First-principles data

PBEsol gives RaAgAu in P-6m2 an ω_ln including spin–orbit interaction of 6.5 meV and a λ × mean-squared phonon energy with spin-orbit interaction of 14 meV².